Calculated properties

dangling bond of Si3≡C• type near the SiO2/4H-SiC(1-100) interface, 0.4 Å deep in the 4H-SiC, measured from interface 1; HISS (remark: one site in one model; the same calculation in HSE06 failed its lab check); ε(0/-1) − E_VBM, 4H-SiC: 2.25 eV